Simulation summary

When MgAu3Ge (space group P-1) is calculated with r²SCAN, the electronic density of states N(E_F) with SO coupling is 0.24 per eV per atom.
We ran r²SCAN on AlNb12Sn3 (space group Pmmm, No. 47) and found that its 44 component of the elastic stiffness tensor in Voigt notation is 31.6 GPa, its 55 component of the elastic stiffness tensor in Voigt notation is 30.0 GPa and its 66 component of the elastic stiffness tensor in Voigt notation is 29.7 GPa.
When Ga2La5Sn (space group I4/mcm, No. 140) is calculated with r²SCAN, the net magnetization is 0.05 μ_B/atom.
We ran r²SCAN on BKO3Sr (space group P63/mmc, No. 194) and found that its energy above the hull (EAH) is 17 meV atom⁻¹, its E_coh is 5.61 eV/atom and its mass density is 3.36 g/cc.
We ran r²SCAN on InNi2P (space group Pmmn, No. 59) and found that its 44 component of the elastic stiffness tensor in Voigt notation is 75.4 GPa, its 55 component of the elastic stiffness tensor in Voigt notation is 21.6 GPa and its 66 component of the elastic stiffness tensor in Voigt notation is 93.1 GPa.
When Cu2MgZn10 (space group Fmmm, No. 69) is calculated with r²SCAN, the ε′(633 nm) is -24 and the ε″(633 nm) is 24.
We ran r²SCAN on CaMg6Zn6 (space group P6/mmm, No. 191) and found that its G is 35.4 GPa, its Young's modulus is 87.5 GPa, its Poisson's ratio σ is 0.24, its mass density is 3.97 g/cc, its incompressibility K is 55.0 GPa and its universal anisotropy index A^U is 0.10.
We ran r²SCAN on Cs2O12TiW3 (space group R-3m, No. 166) and found that its mean Bader charge on cesium atoms is 0.92 e, its mean Bader charge on titanium atoms is 2.40 e, its mean Bader charge on tungsten atoms is 3.18 e and its mean Bader charge on oxygen atoms is -1.15 e.
When LiNbSe3 (space group Cc) is calculated with r²SCAN, the electron density-of-states effective mass is 4.0 m0, the effective density of states in the conduction band at room temperature is 2e+20 cm^-3, the energy offset of the second conduction band from the first is 0.07 eV, the effective hole mass is 0.88 m0, the hole DOS effective mass is 0.91 m0 and the effective density of states in the valence band at room temperature is 2.2e+19 cm^-3.
We ran r²SCAN on Ag9Au4La11 (space group Cmmm, No. 65) and found that its mean La Bader volume is 24.1 Å³, its mean Ag Bader volume is 29.5 Å³ and its mean Au Bader volume is 28.2 Å³.
When In2TeS2 (space group I41md) is calculated with r2SCAN+rVV10, the calculated dE_g^dir/d ln V is -0.41 eV and the incompressibility K is 20.0 GPa.
We ran r²SCAN on MoNiTi3 (space group Cmcm, No. 63) and found that its 44 component of the elastic stiffness tensor in Voigt notation is 63.8 GPa, its 55 component of the elastic stiffness tensor in Voigt notation is 93.4 GPa and its 66 component of the elastic stiffness tensor in Voigt notation is 68.2 GPa.
We ran r²SCAN on AuCoMg2N (space group P4/mmm, No. 123) and found that its modulus of the Co atomic spin moment with SO coupling is 1.68 μ_B and its modulus of the N atomic spin moment with SO coupling is 0.18 μ_B.
When F6KPu (space group P-31c, No. 163) is calculated with r²SCAN, the calculated band gap is 1.66 eV.
We ran r²SCAN on AgSn3Sr2 (space group Cm, No. 8) and found that its ε′(633 nm) is 3.2 and its ε″(633 nm) is 21.
We ran r²SCAN on GaMn2Pt9 (space group P4/mmm, No. 123) and found that its density of states at the Fermi level is 0.75 per eV per atom.
When Cs2S6ThU (space group Fm-3m, No. 225) is calculated with r2SCAN + SOC, the VB split-off energy is 0.045 eV, the magnitude of the valence-band spin splitting is 0.00 meV, the spin-splitting parameter α of the valence band is 0.00 eV Å, the conduction-band spin splitting is 0.00 meV and the linear spin-splitting coefficient of the conduction band is 0.00 eV Å.
We ran r2SCAN+rVV10 on ordered Ba2AsI0.5Br0.5 (space group P2/m, No. 10) and found that its enthalpy of formation is -1.82 eV/atom.
We ran r²SCAN on La2Rh3PtSn4 (space group P-4m2) and found that its mean La Bader volume is 22.7 Å³, its mean Rh Bader volume is 22.6 Å³, its mean Pt Bader volume is 24.5 Å³ and its mean Sn Bader volume is 20.8 Å³.
We ran r²SCAN on BHf2Se (space group R-3m, No. 166) and found that its density of states at the Fermi level is 0.29 per eV per atom.
When Cl6MgMnTl (space group P-3, No. 147) is calculated with r2SCAN+U+rVV10, the energy above the hull (EAH) is 47 meV atom⁻¹, the mass density is 3.60 g/cc and the formation enthalpy with spin-orbit coupling is -1.528 eV/atom.
When La5AsS5 (space group C2/m) is calculated with r2SCAN+rVV10, the mean La Bader volume is 22.3 Å³, the mean As Bader volume is 33.2 Å³ and the mean S Bader volume is 33.1 Å³.
When Ir2Mg2Si (space group P4/mbm, No. 127) is calculated with r²SCAN, the Ir–Si nearest-neighbor distance is 2.33 Å and the Mg–Ir nearest-neighbor distance is 2.71 Å.
When Gd2O6Te (space group P212121, No. 19) is calculated with r²SCAN, the electron effective mass along a is 0.64 m0, the effective mass of electrons along the crystallographic b axis is 0.69 m0 and the m_e*[001] is 0.70 m0.